Q: What does r2SCAN give for cubic AlSb (space group F-43m) (tensile axis ∥ [100], all other σij = 0)?
A: The tensile modulus at low strain is 60 GPa.